Computed values

- IGZO (P2/m), hydrogen at an interstitial site adjacent to fluorine at an interstitial site (Hᵢ–Fᵢ), Ga and Zn ordered in rows, charge +1, spin 1/2, about C1 symmetry, nucleus: Zn with 4 O at 1.96 to 2.02 Å, 2.02 Å from the atom with the most spin: r2SCAN on HSE06 geometries (remark: a lower, rearranged state exists) quadrupole coupling eQVzz/h of ⁶⁷Zn 13.4 MHz, net spin on the atom (in its Voronoi cell) 0.008 electrons